r²SCAN run on Sr5AgO6 [C2/m], (010) surface, 15.8 Å film finished: mean NN distance = 2.362 Å, slab thickness d between the centres of the outermost atoms = 13.97 Å, shortest nearest-neighbor distance = 2.163 Å
r²SCAN run on hexagonal Pt2Ca [P63/mmc], (10-10) facet, thickness t = 13.9 Å finished: mean NN distance = 2.801 Å, slab thickness d between the centres of the outermost atoms = 12.48 Å, shortest nearest-neighbor distance = 2.589 Å